Formula & Space group & Theory & Calculated minimum direct energy gap [eV] \\
\hline
LiFeP & P4/nmm & HSE & 0.88 \\